First-principles data

Task: estimate the PBE+D3(BJ) result for Si incorporated on the Sb sublattice in Sb₂Se₂Te (space group R3̄m) (1 in every 14 substituted).
Answer: lattice constant a 4.082 Å, lattice constant c 28.61 Å, mean distance from the doped site to its 6 nearest neighbours 2.771 Å and change in volume per atom -1.267 %